DFT results

formula & space group & case & theory & remark & result & experiment \\
\hline
Sr2IrAuIn4 & Amm2 & - & DFT-r2SCAN & - & unit cell dimension a 7.937 Å; b-axis length 4.509 Å; unit-cell parameter c 11.18 Å; density 8.501 g/cm³; ⟨dNN⟩ 2.877 Å; shortest interatomic distance 2.765 Å & - \\
Cd3Hg2ZnTe6 & Pm & neutral V_Hg center (site 2 of 2), 24-atom cell, chemical potentials of the pure elements & DFT-r2SCAN & - & defect formation energy 1.91 eV & - \\
CdHg2S3 & Cc & (010) surface, 18.6 Å film & DFT-HSE06 & - & γ_surf 0.29 J/m2 & - \\
Au3In2Bi2 (110) & C2/m & 4.1 Å thick layer & mBEEF & doubtful: it includes the strain energy of another functional's geometry & γ_surf 0.49 J/m2 & - \\
Li2CO3 & P6_3/mcm & - & DFT-r2SCAN & - & unit cell dimension a 4.587 Å; unit-cell parameter c 5.295 Å & - \\
ZrRuSb & F-43m & - & DFT-PBEsol & - & formation energy per atom -0.57 eV/atom & - \\
TiIrGe & P-62m & - & MS-PBEl & - & DOS within ~0.4 eV of EF 0.651 states/eV per atom & - \\
CsY2Br7 & Cmmm & - & LAK & doubtful: it includes the strain energy of another functional's geometry & formation energy per atom -2.28 eV/atom & - \\
MnGe2 & Fmmm & - & MS0 & - & net spin moment 0.33 μB per atom & - \\
CoTeBr & R3m & - & DFT-HSE06 & - & calculated energy band gap 1.49 eV & - \\
NaFeP (101) & P4/nmm & 9.8 Å thick layer & r2SCAN+rVV10 & doubtful: it includes the strain energy of another functional's geometry & γ_surf 1.16 J/m2 & - \\
CoNi2Te2 (010) & Ibam & 20.7 Å thick layer & DFT-r2SCAN & - & ⟨dNN⟩ 2.473 Å; film thickness (nucleus to nucleus) 18.84 Å; shortest interatomic distance 2.455 Å & - \\
TiPt2 & - & (010) film, about 8 Å thick & DFT-HSE06 & - & calculated energy band gap 0.00 eV & - \\
Pt5Pd & P4/mmm & Fe_Pd center, 1-in-4 replacement & DFT-PBEsol & - & spin polarization around the Fermi energy -1.95 %; highest spin magnetic moment among all atomic sites 3.294 μ_B & - \\
RhCo2Ni2Al5 & P4/mmm & - & MACE-MPA-0 (machine-learned potential) & - & Hill shear modulus 93.84 GPa; isotropic Young's modulus in the Voigt–Reuss–Hill (VRH) scheme 240.5 GPa; single-crystal elastic constant C11 274.9 GPa; single-crystal elastic constant C12 139.7 GPa; single-crystal elastic constant C13 141.1 GPa; single-crystal elastic constant C33 258.7 GPa & - \\
RhPtCu6 & P4/mmm & Pd_Rh center, 1-in-4 replacement & rMS-RPBEl & - & DOS within ~0.4 eV of EF 0.654 states/eV per atom & - \\
HgZn3SeTe3 & P3m1 & Bi substituting for Te (next to 1 Hg and 3 Zn), 1 in 12 & PET-MAD-S 1.6+D3(BJ) (machine-learned potential) & - & substitution energy 1.68 eV & - \\
BaCuSi (100) & P4/nmm & 10.4 Å thick layer & rev-vdW-DF2 & - & DOS within ~0.2 eV of EF 0.467 states/eV per atom & - \\
ordered Zr0.6Ti0.4N & Immm & - & DFT-r2SCAN & - & calculated energy band gap 0.00 eV & - \\
GeSiC (100) & I-4m2 & 10.0 Å thick layer & DFT-HSE06 & - & work function φ 4.49 eV & - \\
Ag2SnTe3 & Fdd2 & - & DFT-PBEsol & - & unit cell dimension a 9.042 Å; b-axis length 27.09 Å; unit-cell parameter c 12.68 Å; density 6.134 g/cm³; ⟨dNN⟩ 2.736 Å; shortest interatomic distance 2.715 Å & - \\
SrPd3Ga & P4/nmm & - & DFT-HSE06 & - & DOS within ~0.4 eV of EF 0.276 states/eV per atom & - \\
AgCd2GaS4 & I-42m & Al_Cd center, 1-in-8 replacement & DFT-HSE06 & - & calculated largest energy gap near the Fermi level 2.027 eV; calculated HOMO-LUMO energy gap ΔEHL 0.000 eV & AgCd2GaS4 (orthorhombic): optical gap = 2.15 eV (300 K, n-type) \\
Cd4MnS4Se & I-4 & (100) surface, 9.2 Å film & DFT-r2SCAN & - & conduction band minimum below the vacuum level 4.03 eV & - \\
Ga2BN3 (100) & Imm2 & 4.4 Å thick layer & vdW-DF2 & - & conduction band minimum below the vacuum level 4.63 eV & - \\
Sn2S3 & - & sheet & DFT-r2SCAN & - & E_vac − E_VBM 5.91 eV & - \\
MnO & R-3m & neutral V_O center, biaxially strained by -3.6% in the (0001) plane, supercell of 28 atoms, oxygen-rich & DFT-r2SCAN & doubtful: it includes the strain energy of another functional's geometry & defect formation energy 4.70 eV & - \\
Rb2NbO3F (100) & I4mm & 4.0 Å thick layer & DFT-r2SCAN & - & γ_surf 0.48 J/m2 & - \\
K2AcBiSe4 & P2/m & Ba_Ac center, 1-in-4 replacement & DFT-HSE06 & - & substitution energy 2.65 eV & - \\
Mg2BiO4 & I4_1/amd & neutral C_i center, simulation box of 28 atoms & DFT (LDA) & - & DOS within ~0.4 eV of EF 0.001 states/eV per atom & - \\
Pb5S4Se & I4/m & (110) surface, 13.3 Å film & DFT-HSE06 & - & E_vac − E_VBM 4.92 eV & - \\
Mg2YAg & F-43m & (110) surface, 12.4 Å film & DFT-r2SCAN & - & γ_surf 0.97 J/m2 & - \\